{"formula": "amorphous InGaZnO4", "case": "Ga atom (with a share of the trapped electrons; neighbours O at 1.84, 1.90 and 1.99 Å; nearest metal Zn at 2.51 Å; 1.69 Å from the defect) at an O vacancy (charge 0; the missing O was bonded to 1 In, 1 Ga and 2 Zn; nearest metals Ga at 1.7 Å, Zn at 1.8 Å, Zn at 2.3 Å, In at 2.4 Å and Zn at 3.2 Å)", "xc": "HSE06 on r2SCAN geometries", "remark": "such values missed their lab check; a learned potential made the glass", "quadrupole coupling C_Q of ⁷¹Ga [MHz]": -25.4, "field-gradient asymmetry η": 0.76}
{"formula": "amorphous In-Ga-Zn-O (In:Ga:Zn = 1:3:2)", "case": "Ga atom (bonded to 4 O; 2.95 Å from the defect) at interstitial H (charge +1; as a hydroxyl; nearest metals Ga at 2.4 Å, Zn at 2.5 Å, Zn at 2.8 Å, Zn at 2.9 Å and Zn at 2.9 Å)", "xc": "HSE06 on r2SCAN geometries", "remark": "such values missed their lab check; a learned potential made the glass", "quadrupole coupling C_Q of ⁷¹Ga [MHz]": 26.8}
{"formula": "a-GaZnO (Ga:Zn = 1:1)", "case": "Ga atom (neighbours O at 1.82, 1.86 and 1.88 Å; H at 1.57 Å; nearest metal Zn at 3.04 Å; 1.57 Å from the defect) at interstitial H (charge -1; as H on metal; nearest metals Ga at 1.6 Å, Ga at 2.2 Å, Ga at 3.0 Å, Zn at 3.1 Å and Zn at 3.3 Å)", "xc": "HSE06 on r2SCAN geometries", "remark": "such values missed their lab check; a learned potential made the glass; usually not the lowest form at this charge", "quadrupole coupling C_Q of ⁷¹Ga [MHz]": 13.6, "field-gradient asymmetry η": 0.43}
{"formula": "non-crystalline Ga2O3", "case": "Ga atom (bonded to 5 O; 2.80 Å from the defect) at interstitial H (charge -1; as H on metal; nearest metals Ga at 1.6 Å, Ga at 2.1 Å, Ga at 2.8 Å, Ga at 2.8 Å and Ga at 3.5 Å)", "xc": "r2SCAN", "remark": "such values missed their lab check; a learned potential made the glass; usually not the lowest form at this charge", "quadrupole coupling C_Q of ⁷¹Ga [MHz]": -16.3, "field-gradient asymmetry η": 0.65}
{"formula": "a-GaZnO (Ga:Zn = 2:1)", "case": "Ga atom (bonded to 4 O; 3.39 Å from the defect) at an O vacancy holding one H (charge -1; as H on metal; the missing O was bonded to 3 Ga; nearest metals Ga at 1.4 Å, Ga at 1.6 Å, Ga at 2.2 Å, Ga at 3.4 Å and Zn at 3.4 Å)", "xc": "LAK on r2SCAN geometries", "remark": "such values missed their lab check; a learned potential made the glass; metals trap two of the electrons, and in HSE06 such forms are almost never as stable as charge +1", "quadrupole coupling C_Q of ⁷¹Ga [MHz]": 19.2}
{"formula": "amorphous In-Ga-Zn-O (In:Ga:Zn = 3:1:2)", "case": "Ga atom (bonded to 4 O; 3.09 Å from the defect) at an O vacancy (charge +2; the missing O was bonded to 2 In and 1 Ga; nearest metals In at 2.2 Å, In at 2.5 Å, Ga at 3.0 Å, Ga at 3.1 Å and In at 3.3 Å)", "xc": "LAK on r2SCAN geometries", "remark": "such values missed their lab check; a learned potential made the glass; includes a lasting rearrangement of the glass", "quadrupole coupling C_Q of ⁷¹Ga [MHz]": 10.7}
{"formula": "amorphous In-Ga-Zn-O (In:Ga:Zn = 2:2:1)", "case": "Ga atom (bonded to 4 O; 3.89 Å from the defect) at interstitial H (charge -1; as a hydroxyl; nearest metals Zn at 2.4 Å, Zn at 2.5 Å, In at 2.8 Å, In at 2.9 Å and In at 2.9 Å)", "xc": "HSE06 on r2SCAN geometries", "remark": "such values missed their lab check; a learned potential made the glass; metals trap two of the electrons, and in HSE06 such forms are almost never as stable as charge +1; includes a lasting rearrangement of the glass", "quadrupole coupling C_Q of ⁷¹Ga [MHz]": 23.2}
{"formula": "a-InGaO (In:Ga = 1:5)", "case": "Ga atom (bonded to 5 O; 3.41 Å from the defect) at an O vacancy holding one H (charge -1; as H on metal; the missing O was bonded to 3 Ga; nearest metals Ga at 1.6 Å, In at 1.8 Å, Ga at 2.1 Å, Ga at 3.1 Å and Ga at 3.4 Å)", "xc": "HSE06 on r2SCAN geometries", "remark": "such values missed their lab check; a learned potential made the glass; metals trap two of the electrons, and in HSE06 such forms are almost never as stable as charge +1", "quadrupole coupling C_Q of ⁷¹Ga [MHz]": 12.8}
{"formula": "amorphous In-Ga-Zn oxide (In:Ga:Zn = 2:3:1)", "case": "Ga atom (bonded to 4 O; 3.56 Å from the defect) at interstitial H (charge -1; as a hydroxyl; nearest metals Zn at 2.5 Å, Ga at 2.5 Å, Ga at 2.6 Å, Ga at 2.8 Å and Ga at 3.2 Å)", "xc": "LAK on r2SCAN geometries", "remark": "such values missed their lab check; a learned potential made the glass; metals trap two of the electrons, and in HSE06 such forms are almost never as stable as charge +1", "quadrupole coupling C_Q of ⁷¹Ga [MHz]": 6.4}
{"formula": "a-InGaO (In:Ga = 3:1)", "case": "Ga atom (bonded to 5 O at 1.88 to 2.12 Å), defect-free quenched configuration #1", "xc": "r2SCAN with semicore states", "remark": "such values missed their lab check; a learned potential made the glass", "quadrupole coupling C_Q of ⁷¹Ga [MHz]": -19.5}
{"formula": "amorphous In-Ga-Zn-O (In:Ga:Zn = 2:1:1)", "case": "Ga atom (bonded to 4 O; 3.65 Å from the defect) at an O vacancy (charge 0; the missing O was bonded to 1 In, 1 Ga and 2 Zn; nearest metals In at 1.5 Å, Ga at 1.8 Å, Zn at 1.8 Å, Zn at 2.8 Å and Ga at 3.7 Å)", "xc": "HSE06 on r2SCAN geometries", "remark": "such values missed their lab check; a learned potential made the glass", "quadrupole coupling C_Q of ⁷¹Ga [MHz]": 14.6}
{"formula": "amorphous In-Ga-Zn oxide (In:Ga:Zn = 4:2:3)", "case": "Ga atom (bonded to 4 O at 1.83 to 1.87 Å), defect-free, quenched sample 5", "xc": "r2SCAN with semicore states", "remark": "such values missed their lab check; a learned potential made the glass", "quadrupole coupling C_Q of ⁷¹Ga [MHz]": -9.7}
{"formula": "a-InGaO (In:Ga = 1:2)", "case": "Ga atom (bonded to 4 O; to 5 O without the defect; 2.49 Å from the defect) at an O vacancy holding two H (charge +2; as one H on metal and a hydroxyl; the missing O was bonded to 1 In and 2 Ga; nearest metals Ga at 1.8 Å, In at 2.1 Å, Ga at 2.2 Å, In at 3.3 Å and Ga at 3.6 Å)", "xc": "r2SCAN", "remark": "such values missed their lab check; a learned potential made the glass; the structure isn't a minimum in HSE06", "quadrupole coupling C_Q of ⁷¹Ga [MHz]": 28.9, "field-gradient asymmetry η": 0.86}
{"formula": "amorphous In-Ga-Zn-O (In:Ga:Zn = 3:2:1)", "case": "Ga atom (bonded to 5 O; to 6 O without the defect; 2.13 Å from the defect) at an O vacancy (charge +2; the missing O was bonded to 3 In and 1 Ga; nearest metals Ga at 2.1 Å, In at 2.3 Å, In at 2.4 Å, In at 2.8 Å and Zn at 2.9 Å)", "xc": "HSE06 on r2SCAN geometries", "remark": "such values missed their lab check; a learned potential made the glass; includes a lasting rearrangement of the glass", "quadrupole coupling C_Q of ⁷¹Ga [MHz]": 9.8}
{"formula": "amorphous In-Ga oxide (In:Ga = 1:1)", "case": "Ga atom (bonded to 4 O at 1.80 to 1.90 Å), defect-free, quenched sample 4", "xc": "HSE06 on r2SCAN geometries", "remark": "such values missed their lab check; a learned potential made the glass", "quadrupole coupling C_Q of ⁷¹Ga [MHz]": 23.4}
{"formula": "amorphous In-Ga-Zn-O (In:Ga:Zn = 1:3:6)", "case": "Ga atom (bonded to 4 O; 3.20 Å from the defect) at an O vacancy holding one H (charge +1; as H on metal; the missing O was bonded to 1 In, 2 Ga and 1 Zn; nearest metals Ga at 1.8 Å, Zn at 1.9 Å, In at 2.6 Å, Ga at 2.9 Å and Ga at 3.3 Å)", "xc": "HSE06 on r2SCAN geometries", "remark": "such values missed their lab check; a learned potential made the glass; includes a lasting rearrangement of the glass", "quadrupole coupling C_Q of ⁷¹Ga [MHz]": -21.4}
{"formula": "amorphous In-Ga-Zn-O (In:Ga:Zn = 3:1:1)", "case": "Ga atom (bonded to 5 O; 3.91 Å from the defect) at an O vacancy holding one H (charge +1; as H on metal; the missing O was bonded to 2 In and 1 Zn; nearest metals In at 1.8 Å, Zn at 1.9 Å, In at 2.1 Å, In at 3.3 Å and Zn at 3.4 Å)", "xc": "r2SCAN", "remark": "such values missed their lab check; a learned potential made the glass; includes a lasting rearrangement of the glass", "quadrupole coupling C_Q of ⁷¹Ga [MHz]": 17.9, "field-gradient asymmetry η": 0.59}
{"formula": "amorphous In-Ga-Zn-O (In:Ga:Zn = 1:1:2)", "case": "Ga atom (bonded to 4 O; 3.59 Å from the defect) at an O vacancy (charge 0; the missing O was bonded to 1 In, 1 Ga and 1 Zn; nearest metals Ga at 1.4 Å, In at 1.8 Å, Zn at 2.4 Å, Zn at 3.2 Å and Zn at 3.3 Å)", "xc": "LAK on r2SCAN geometries", "remark": "such values missed their lab check; a learned potential made the glass", "quadrupole coupling C_Q of ⁷¹Ga [MHz]": -18.3}
{"formula": "amorphous In-Ga-Zn-O (In:Ga:Zn = 1:2:1)", "case": "Ga atom (bonded to 4 O; 3.42 Å from the defect) at an O vacancy holding one H (charge +1; as H on metal; the missing O was bonded to 3 In and 1 Ga; nearest metals In at 1.9 Å, In at 2.5 Å, In at 2.6 Å, Ga at 2.7 Å and Zn at 3.0 Å)", "xc": "LAK on r2SCAN geometries", "remark": "such values missed their lab check; a learned potential made the glass; includes a lasting rearrangement of the glass; the sign means little, as η is near 1", "quadrupole coupling C_Q of ⁷¹Ga [MHz]": -11.8}